aqueous cleavage of the Si-O bond of SiF2-O in the ring SiF2O(SiH2O)3 (a cluster model of SiO2) by HF2⁻, 3 further explicit waters, etchant at 1 mol/L, associative path
functional: r2SCAN-D4/SMD//B3LYP-D4
remark: this method missed its lab check; in ωB97M-V/SMD it lies below a neighboring minimum, so is no barrier from that side
ΔG(separated reactants → H-transfer TS3) at 25 °C: -25.0 kJ mol⁻¹

C(CH2CH3)CH2CH2CH2CH2CH ring adsorbed on Mo(110)
functional: r2SCAN+rVV10//rev-vdW-DF2
remark: the same calculation in rev-vdW-DF2 missed its lab check on binding energies
Gibbs adsorption energy within the harmonic approximation at 200 °C and 10 Pa: -0.54 eV
Gibbs adsorption energy within the harmonic approximation at 300 °C and 10 Pa: -0.25 eV
Gibbs adsorption energy within the harmonic approximation at 400 °C and 10 Pa: 0.04 eV

5-layer stack of WSe2 in AbA BcB CaC BcB AbA stacking, sites lettered from the bottom, anions in capitals
functional: optB86b-vdW
remark: not checked against measurements
energy of the valence band top measured from the vacuum level above: -4.980 eV
conduction band minimum relative to the top vacuum level: -3.899 eV

Ga2O3 in the amorphous state, O atom (of a hydroxyl; neighbours Ga at 1.90 Å (which has 4 O), Ga at 2.15 Å (5 O); H at 0.970 Å; 0.97 Å from the defect) at interstitial H (charge +1; as a hydroxyl; nearest metals Ga at 2.4 Å, Ga at 2.6 Å, Ga at 2.6 Å, Ga at 3.1 Å and Ga at 3.4 Å), 1 eV broadening, energy scale calibrated to ZnO's measured peak
functional: r2SCAN with half a core hole
remark: not checked against measurements; a learned potential made the glass; includes a lasting rearrangement of the glass
cross section at the 1st of 2 maxima in the O K-edge NEXAFS spectrum: 1.63 Mb
X-ray absorption cross-section σ at the 2nd of 2 O K-edge peaks: 1.36 Mb

α-quartz silica, As_Si–As_Si pair, charge +1, spin 1/2, about C1 symmetry, nucleus: O with 2 As at 1.68 to 2.00 Å, 2.0 Å from the atom with the most spin
functional: PBEsol on HSE06 geometries
remark: this charge is never the stable one
isotropic hyperfine interaction with the oxygen-17 nucleus: -131 MHz
anisotropic part b of the ¹⁷O hyperfine interaction (A∥ = a_iso + 2b): -39.7 MHz
¹⁷O quadrupole coupling constant: -7.92 MHz
Voronoi spin population of the atom: 0.251 electrons

Pca2₁ Hf0.5Zr0.5O2 with 3.12% Ge on the cation sites, stress-free, one quasi-random Zr16Hf15GeO64 cell, single domain, axis 1 the long one and 3 along the polarization as counted from fluorite
functional: r2SCAN+rVV10
remark: not checked against measurements
stiffness tensor element c11: 363 GPa
stiffness tensor element c22: 395 GPa
stiffness tensor element c33: 391 GPa
stiffness tensor element c23: 131 GPa
stiffness tensor element c13: 108 GPa
stiffness tensor element c12: 139 GPa

0.463 at.% In-substituted Si (Fd-3m, impurity density 2.3×10²⁰ cm⁻³), periodic array of neutral dopants, at the undoped r2SCAN lattice, no spin-orbit coupling
functional: DFT-r2SCAN
remark: not checked against measurements
VBM position above E_F: 0.101 eV
E_C − E_F: 0.812 eV

reaction Ru(dmbd)(CO)3* → Ru(CH3C(CH)C(CH2)CH3)(CO)3* + H* on Ru(0001) precovered with 7.5 O per nm², 1.59 nm² cell, dmbd: 2,3-dimethylbutadiene
functional: rev-vdW-DF2
remark: this method missed its lab check on clean surfaces' barriers; an adsorbed state may be short-lived
barrier height from the adsorbed reactant to the transition state: 1.01 eV

gaseous ZrCp(OH)3, name: (cyclopentadienyl)trihydroxozirconium
functional: PBE0-D3(BJ)//ωB97X-D3(BJ)
remark: not checked against measurements; the ion is at best metastable
adiabatic electron affinity: -0.45 eV
vertical electron detachment energy of the anion: 0.83 eV

amorphous InGaZnO_x (In/Ga/Zn molar ratio 1/1/2), O atom (bonded to 1 In and 3 Zn at 1.92 to 2.29 Å) (the lower in coupling of 2 such), defect-free, quenched sample 6
functional: LAK on r2SCAN geometries
remark: such values missed their lab check; a learned potential made the glass; the sign means little, as η is near 1
nuclear quadrupole coupling constant C_Q of ¹⁷O: -2.01 MHz

gaseous Si(NHMe), name: (methylamido)silicon
functional: ωB97M-V//ωB97X-D3(BJ)
spin multiplicity of the ground state: 2

diamond cubic silicon, Ge_Si–Si_i pair, charge +1, spin 1/2, about Cs symmetry
functional: PBEsol on HSE06 geometries
remark: this charge is never the stable one
total net spin on germanium atoms: 0.02 electrons
total net spin on silicon atoms: 0.98 electrons

surface reaction C2H4_ads → CH2CH_ads + H_ads on single-crystal Ni(111)
functional: r2SCAN+rVV10//rev-vdW-DF2
remark: the same calculation in rev-vdW-DF2 missed its lab check
barrier height from the adsorbed reactant to the transition state: 0.62 eV
E_TS − E(gas-phase reactant): -0.67 eV

amorphous SiO2 with a monoclinic HfO2(001) overlayer, interstitial Hf (charge 0; 1.1 Å into the amorphous SiO2 from the interface; nearest its centre are Hf at 0.0 Å, O at 2.0 Å and O at 2.0 Å) in a stack
functional: PBEsol on HSE06 geometries
remark: atoms' shifts narrowly missed their lab check; one small model of the interface; includes a wider rearrangement of the stack; atoms move off their sites
initial-state shift in the 2p binding energy of one silicon atom caused by the defect centered 3.4 Å away: -1.22 eV
defect-induced chemical shift of the hafnium 4f binding energy (initial state, one atom, lower-valued of 2 environments at 3.4 Å from the defect centre): -0.16 eV
defect-induced initial-state Hf 4f binding-energy shift averaged over 2 atoms 3.4 Å from the defect center (higher-valued of 2 site types at that distance): -0.07 eV
initial-state shift in the 2p binding energy of one silicon atom caused by the defect centered 3.5 Å away: -0.20 eV
initial-state shift in the 1s binding energy of one oxygen atom caused by the defect centered 3.5 Å away: -0.30 eV
initial-state shift in the 2p binding energy of one silicon atom caused by the defect centered 3.6 Å away: -0.71 eV

the gas-phase addition MoOCl4 + NH3 → Mo(NH2)(OH)Cl4
functional: r2SCAN-D4//ωB97X-D3(BJ)
remark: not checked against measurements
activation enthalpy at 298 K relative to the separated reactants on the singlet surface: 130.9 kJ mol⁻¹

ZrO2, tetragonal, S.G. P42/nmc, cation sites 3.12% Ga and 3.12% Ta, stress-free, one quasi-random Zr30GaTaO64 cell
functional: DFT (LDA)
remark: the same calculation in r2SCAN+rVV10 missed its lab check
energy difference from the polar Pca2_1 phase, E − E(Pca2_1): -2.0 meV per formula unit

the reaction AlH2Cl* → AlH2* + Cl* on W(110)
functional: RPBE//rev-vdW-DF2
remark: this method puts whole depositions too far uphill
ΔE of reaction with adsorbates at infinite separation: 0.33 eV

splitting of CH3C(CH2)N* into CH3CN* + CH2* on the mixed nickel/silicon-terminated NiSi(111) surface
functional: RPBE//rev-vdW-DF2
remark: the surface itself rearranges
barrier height from the adsorbed reactant to the transition state: 1.68 eV

gaseous LuBr, name: lutetium monobromide
functional: binary-encounter-Bethe (BEB) theory on Hartree-Fock orbitals with an ωB97M-V threshold
remark: not checked against measurements; Hartree-Fock's electronic state may differ from DFT's
Maxwellian electron-impact ionization rate coefficient at T_e = 2 eV: 1.2e-15 m³/s
Maxwellian electron-impact ionization rate coefficient at T_e = 3 eV: 6.1e-15 m³/s
Maxwellian electron-impact ionization rate coefficient at T_e = 5 eV: 2.6e-14 m³/s
Maxwellian electron-impact ionization rate coefficient at T_e = 10 eV: 9.3e-14 m³/s

SrMgIn3 (space group I-4m2), r2SCAN structure
functional: LAK
average carrier speed at the Fermi level: 9.60 ×10⁵ m/s

clean α-Al2O3(0001) slab, C atom (bonded to 3 H and Si; one of 3 alike) of intact adsorbed SiMe3Cl, coverage 0.73 per nm²
functional: HSE06 ΔSCF on r2SCAN+rVV10 geometries
remark: not checked against measurements; at best metastable, as a reacted form is lower
C 1s BE shift referenced to C attached to 3 H and one Si in chlorotrimethylsilane vapor: -0.38 eV

2×1 H/Si(001) surface with one C atom dimerized with the first atom, reaction H* + H* → H2(g) (recombinative desorption) at neighbouring atoms of two dimers in one row (Si-H and Si-H), 2.36 nm² cell
functional: HSE06-D3(BJ)//r2SCAN+rVV10
remark: r2SCAN+rVV10 missed its lab check on barriers
activation energy: 2.40 eV
reverse activation barrier measured from the adsorbed final state: 0.05 eV
overall energy barrier including desorption (largest rise from any state to a later one): 2.43 eV

amorphous In-Zn oxide (In:Zn = 2:1), In atom (with a share of the trapped electrons; neighbours O at 2.20, 2.21, 2.27, 2.30 and 2.32 Å; nearest metal Zn at 2.91 Å; 2.67 Å from the defect) at interstitial H (charge -1; as a hydroxyl; nearest metals Zn at 2.3 Å, Zn at 2.5 Å, In at 2.7 Å, In at 2.9 Å and In at 2.9 Å)
functional: LAK ΔSCF on r2SCAN geometries
remark: not checked against measurements; a learned potential made the glass; it may ionize in a larger cell; metals trap two of the electrons, and in HSE06 such forms are almost never as stable as charge +1; includes a lasting rearrangement of the glass; without the cell's charged background, about 0.2 eV higher per unit of positive charge
XPS chemical shift ΔE_b of the In 3d level relative to its mean in the defect-free film: -0.76 eV

BP (space group F-43m), twin lamella three spacings thick on (111), both faces together, repeated every 55 Å
functional: TASK on r2SCAN geometries
remark: not checked against measurements
calculated energy gap E_g of the pristine crystal (no fault): 1.479 eV